First-principles data

r2SCAN meta-GGA predicts that an O atom (bonded to 2 Ga and 1 Zn; 2.89 Å from the defect) at an O vacancy holding one H (charge -1; as H on metal; the missing O was bonded to 2 Ga and 2 Zn; nearest metals Zn at 1.8 Å, Zn at 2.2 Å, Ga at 2.7 Å, Ga at 3.1 Å and Ga at 3.4 Å) in amorphous multicomponent oxide with In, Ga and Zn cations in a mole ratio of 1:3:6 (remark: not checked against measurements; a learned potential made the glass; it may ionize in a larger cell; metals trap two of the electrons, and in HSE06 such forms are almost never as stable as charge +1; without the cell's charged background, about 0.2 eV higher per unit of positive charge; with the core hole its sign may differ) has an initial-state O 1s binding-energy shift (relative to its element's mean in the defect-free film) of 0.12 eV and an initial-state O 1s binding-energy shift (relative to the same atom without the defect) of -0.38 eV.

r2SCAN meta-GGA gives an O atom (of a hydroxyl; neighbours Zn at 1.93 Å (which has 4 O), Zn at 1.94 Å (4 O); H at 0.983 Å; 0.98 Å from the defect) at interstitial H (charge +1; as a hydroxyl; nearest metals Zn at 2.4 Å, Ga at 2.5 Å, Zn at 2.5 Å, In at 2.9 Å and In at 3.1 Å) in amorphous multicomponent oxide with In, Ga and Zn cations in a mole ratio of 3:2:1 (remark: not checked against measurements; a learned potential made the glass; without the cell's charged background, about 0.2 eV higher per unit of positive charge; with the core hole its sign may differ) an initial-state O 1s binding-energy shift (relative to its element's mean in the defect-free film) of 0.04 eV and an initial-state O 1s binding-energy shift (relative to the same atom without the defect) of 0.47 eV.